First-principles data

- gaseous Mo(CO)2(N2), name: dicarbonyl(dinitrogen)molybdenum: r2SCAN-D4//ωB97X-D3(BJ) (remark: not checked against measurements; a ground state's spin is unsure) IE_ad 7.87 eV
- gaseous IrOI2, name: diiodooxoiridium: r2SCAN-D4//ωB97X-D3(BJ) (remark: not checked against measurements; a ground state's spin is unsure) IE_ad 8.57 eV
- gaseous NiCl2, name: nickel dichloride: ωB97M-V//ωB97X-D3(BJ) (remark: not checked against measurements; a ground state's spin is unsure; spin-contaminated) IE_ad 11.39 eV
- gaseous GaH2(NHMe2), name: (dimethylamine)dihydridogallium: ωB97M-V//ωB97X-D3(BJ) (remark: not checked against measurements) IE_ad 5.34 eV
- gaseous Ir(NMe2)2, name: bis(dimethylamido)iridium: ωB97M-V//ωB97X-D3(BJ) (remark: not checked against measurements; a ground state's spin is unsure) IE_ad 7.13 eV
- gaseous CuI, name: copper monoiodide: B2GP-PLYP-D3(BJ)//ωB97X-D3(BJ) (remark: not checked against measurements; includes a large, rough spin-orbit shift) IE_ad 8.79 eV
- gaseous GaH2(NEtMe), name: (ethylmethylamido)dihydridogallium: CCSD(T)//ωB97X-D3(BJ) (remark: not checked against measurements) IE_ad 7.92 eV
- gaseous ZnMe(iPr), name: isopropyl(methyl)zinc: CCSD(T)//ωB97X-D3(BJ) (remark: not checked against measurements) IE_ad 8.13 eV
- gaseous AlH(OH)2, name: hydridodihydroxoaluminium: ωB97M-V//ωB97X-D3(BJ) (remark: not checked against measurements; a structure keeps a stray imaginary mode) IE_ad 10.70 eV
- gaseous Sn(O)Me2, name: dimethyloxotin: r2SCAN-D4//ωB97X-D3(BJ) (remark: not checked against measurements; the ion is at best metastable) IE_ad 8.12 eV
- gaseous FeI2(CO)3, name: tricarbonyldiiodoiron: B2GP-PLYP-D3(BJ)//ωB97X-D3(BJ) (remark: not checked against measurements; a ground state's spin is unsure; lacks the spin-orbit correction) first adiabatic ionization energy (cation relaxes to a rearranged structure) 8.65 eV
- gaseous Mo(N2), name: (dinitrogen)molybdenum: ωB97M-V//ωB97X-D3(BJ) (remark: not checked against measurements) IE_ad 6.28 eV, VEA 0.63 eV, adiabatic EA 0.66 eV, vertical detachment energy (VDE) of the anion 0.64 eV